a shorted capacitor of polar (Pca21) Hf0.5Zr0.5O2 (001) between Mo(110) electrodes (8 cation planes thick, ordered alloy, bcc Mo strained to fit the film, abrupt single-domain model, polarization counted from cubic fluorite, with 1/2 O removed and 1/2 N added for each outermost cation at its top interface, polarized toward the top interface) was studied in r²SCAN+rVV10 (remark: not checked against measurements), where its polarization along the film normal for the mid-film structure at zero electric field, with respect to cubic fluorite equals 52.9 μC cm⁻², its electric flux density at the center of the film equals 52.2 μC cm⁻², its mid-film ε_⊥ (vs. bulk clamped to the film's in-plane lattice) equals 0.0 % and its mean out-of-plane polar shift between the cation and anion sublattices in the bulk equals 0.29 Å.

a shorted capacitor of tetragonal (P4mm) PbTiO3 (001) between VN(001) electrodes (17 cation planes thick, ending in PbO, rock-salt VN strained to fit the film, abrupt single-domain model) was studied in r²SCAN+rVV10 (remark: not checked against measurements; the electrode is strained by up to 5.3%; carriers spilled into the film in r2SCAN+rVV10, so barriers and fields reflect a pinned band edge, not the interface), where its zero-field out-of-plane polarisation of the structure at the centre of the film equals 93.5 μC cm⁻² and its electric flux density at the center of the film equals 93.6 μC cm⁻².

Within r²SCAN+rVV10, the RuO2/AlN/RuO2 stack in short circuit ((0001)-oriented wurtzite film, O-terminated (100) electrodes) (8 cation planes thick, rutile RuO2 strained to fit the film, single domain) (remark: not checked against measurements; an electrode reconstructed; an interface reacted) is found to have a zero-field surface-normal polarization of the local structure at mid-thickness (layered hexagonal P6₃/mmc phase taken as P = 0) of 130.8 μC cm⁻², an electric flux density at the center of the film of 127.3 μC cm⁻² and a mid-film ε_⊥ (vs. bulk clamped to the film's in-plane lattice) of -0.5 %.

Within r²SCAN+rVV10, (0001)-oriented wurtzite AlN between shorted (111)-oriented molybdenum electrodes (8 cation planes thick, bcc Mo strained to fit the film, abrupt single-domain model) (remark: not checked against measurements; an electrode reconstructed) is found to have a zero-field surface-normal polarization of the local structure at mid-thickness (layered hexagonal P6₃/mmc phase taken as P = 0) of 135.2 μC cm⁻², an electric flux density at the center of the film of 135.1 μC cm⁻² and a mid-film ε_⊥ (vs. bulk clamped to the film's in-plane lattice) of 0.0 %.

Within r²SCAN+rVV10, a (001)-oriented ferroelectric BaTiO3 film (P4mm) sandwiched between short-circuited rhodium-terminated RhAl(001) electrodes (17 cation planes thick, ending in BaO, CsCl-type RhAl strained to fit the film, abrupt single-domain model) (remark: not checked against measurements; the electrode is strained by up to 5.7%) is found to have a zero-field out-of-plane polarisation of the structure at the centre of the film of 35.1 μC cm⁻², an electric flux density at the center of the film of 35.1 μC cm⁻² and a mid-film ε_⊥ (vs. bulk clamped to the film's in-plane lattice) of 0.1 %.

Within r²SCAN+rVV10, a shorted capacitor of polar (Pca21) ZrO2 (001) between Ru(0001) electrodes (8 cation planes thick, hcp Ru strained to fit the film, abrupt single-domain model, polarization counted from cubic fluorite) (remark: not checked against measurements; the electrode is strained by up to 5.5%) is found to have a polarization along the film normal for the mid-film structure at zero electric field, with respect to cubic fluorite of 59.0 μC cm⁻², an electric flux density at the center of the film of 59.6 μC cm⁻² and a mid-film ε_⊥ (vs. bulk clamped to the film's in-plane lattice) of -0.3 %.

Within r²SCAN+rVV10, a shorted capacitor of polar (Pca21) Hf0.5Zr0.5O2 (111) between N-ended MoN(0001) electrodes (6 cation planes thick, ordered alloy, NiAs-type MoN strained to fit the film, abrupt single-domain model, polarization counted from cubic fluorite) (remark: not checked against measurements; the electrode is strained by up to 5.4%; an electrode reconstructed) is found to have a polarization along the film normal for the mid-film structure at zero electric field, with respect to cubic fluorite of 27.0 μC cm⁻², an electric flux density at the center of the film of 26.0 μC cm⁻² and a mid-film ε_⊥ (vs. bulk clamped to the film's in-plane lattice) of 0.1 %.

Within r²SCAN+rVV10, a tetragonal P4mm KNbO3(001) ferroelectric capacitor with Pd(001) electrodes under short-circuit boundary conditions (17 cation planes thick, ending in NbO2, fcc Pd strained to fit the film, abrupt single-domain model) (remark: not checked against measurements; carriers spilled into the film in r2SCAN+rVV10, so barriers and fields reflect a pinned band edge, not the interface) is found to have a zero-field out-of-plane polarisation of the structure at the centre of the film of 30.7 μC cm⁻².

a shorted capacitor of tetragonal (P4mm) PbTiO3 (001) between RuO2-ended SrRuO3(001) electrodes (17 cation planes thick, ending in PbO, at -3% biaxial strain, cubic perovskite SrRuO3 strained to fit the film, abrupt single-domain model) was studied in r²SCAN+rVV10 (remark: not checked against measurements; carriers spilled into the film in r2SCAN+rVV10, so barriers and fields reflect a pinned band edge, not the interface), where its zero-field out-of-plane polarisation of the structure at the centre of the film equals 105.7 μC cm⁻².

Within r²SCAN+rVV10, a shorted metal-ferroelectric-metal structure of Pca2_1 Hf0.5Zr0.5O2(001) with W(110) as top and bottom electrodes (8 cation planes thick, ordered alloy, at -2% biaxial strain, bcc W strained to fit the film, abrupt single-domain model, polarization counted from cubic fluorite) (remark: not checked against measurements) is found to have a polarization along the film normal for the mid-film structure at zero electric field, with respect to cubic fluorite of 63.6 μC cm⁻², an electric flux density at the center of the film of 64.2 μC cm⁻², a mid-film ε_⊥ (vs. bulk clamped to the film's in-plane lattice) of -0.1 % and a mean out-of-plane polar shift between the cation and anion sublattices in the bulk of 0.30 Å.

Within r²SCAN+rVV10, a shorted Ga0.67Sc0.33N thin-film capacitor (wurtzite structure, (0001) orientation) with MoN(0001) electrodes terminated by molybdenum (8 cation planes thick, ordered alloy with zigzag chains of the rarer cation, NiAs-type MoN strained to fit the film, single domain) (remark: not checked against measurements; an interface reacted) is found to have a zero-field surface-normal polarization of the local structure at mid-thickness (layered hexagonal P6₃/mmc phase taken as P = 0) of 116.4 μC cm⁻², an electric flux density at the center of the film of 116.5 μC cm⁻² and a mid-film ε_⊥ (vs. bulk clamped to the film's in-plane lattice) of 0.2 %.

Within r²SCAN+rVV10, a shorted capacitor of tetragonal (P4mm) PbTiO3 (001) between Pt(001) electrodes (17 cation planes thick, ending in PbO, fcc Pt strained to fit the film, abrupt single-domain model, with Sr in place of all the outermost cations at its top interface, polarized away from the top interface) (remark: not checked against measurements) is found to have a zero-field out-of-plane polarisation of the structure at the centre of the film of 83.6 μC cm⁻², an electric flux density at the center of the film of 82.2 μC cm⁻², a mid-film ε_⊥ (vs. bulk clamped to the film's in-plane lattice) of -0.9 % and a mean out-of-plane polar shift between the cation and anion sublattices in the bulk of 0.41 Å.

Within r²SCAN+rVV10, a shorted capacitor of polar (Pca21) Hf0.5Zr0.5O2 (001) between Ir(111) electrodes (8 cation planes thick, ordered alloy, fcc Ir strained to fit the film, abrupt single-domain model, polarization counted from cubic fluorite) (remark: not checked against measurements; the electrode is strained by up to 6.7%) is found to have a polarization along the film normal for the mid-film structure at zero electric field, with respect to cubic fluorite of 58.0 μC cm⁻², an electric flux density at the center of the film of 58.2 μC cm⁻² and a mid-film ε_⊥ (vs. bulk clamped to the film's in-plane lattice) of -0.3 %.

Within r²SCAN+rVV10, a shorted GaN thin-film capacitor (wurtzite structure, (0001) orientation) with TiB2(0001) electrodes terminated by boron (8 cation planes thick, AlB2-type TiB2 strained to fit the film, abrupt single-domain model) (remark: not checked against measurements; the electrode is strained by up to 5.2%; carriers spilled into the film in r2SCAN+rVV10, so barriers and fields reflect a pinned band edge, not the interface) is found to have a zero-field surface-normal polarization of the local structure at mid-thickness (layered hexagonal P6₃/mmc phase taken as P = 0) of 137.1 μC cm⁻² and an electric flux density at the center of the film of 141.3 μC cm⁻².

tetragonal (P4mm) PbZr0.5Ti0.5O3(001) sandwiched between SrO-terminated SrMoO3(001) electrodes under short-circuit conditions (17 cation planes thick, ending in (Zr,Ti)O2, ordered alloy, cubic perovskite SrMoO3 strained to fit the film, abrupt single-domain model) was studied in r²SCAN+rVV10 (remark: not checked against measurements; carriers spilled into the film in r2SCAN+rVV10, so barriers and fields reflect a pinned band edge, not the interface), where its zero-field out-of-plane polarisation of the structure at the centre of the film equals 70.1 μC cm⁻² and its electric flux density at the center of the film equals 67.0 μC cm⁻².

Within r²SCAN+rVV10, (0001)-oriented wurtzite Al0.67Sc0.33N between shorted (111)-oriented copper electrodes (8 cation planes thick, ordered alloy with zigzag chains of the rarer cation, fcc Cu strained to fit the film, abrupt single-domain model) (remark: not checked against measurements) is found to have a zero-field surface-normal polarization of the local structure at mid-thickness (layered hexagonal P6₃/mmc phase taken as P = 0) of 104.9 μC cm⁻², an electric flux density at the center of the film of 104.1 μC cm⁻², a mid-film ε_⊥ (vs. bulk clamped to the film's in-plane lattice) of 0.1 % and a mean out-of-plane polar shift between the cation and anion sublattices in the bulk of 0.50 Å.